Simulation summary

Formula, Case, Theory, Remark, Distortion energy of the surface on adsorption [eV], ΔE_def of the adsorbate [eV], Interaction energy of the deformed adsorbate and surface [eV], "ΔEc,nl on adsorption (nonlocal dispersion term) [eV]"
B2H6 adsorbed on amorphous Al2O3 with 7.2 OH per nm², "coverage 0.90 per nm², intact", r2SCAN+rVV10, "one small patch, and a learned potential made the glass; the surface is metastable, as it has a lower form; at best metastable, as a reacted form is lower in r2SCAN+rVV10", 0.03, 0.01, -0.54, -0.22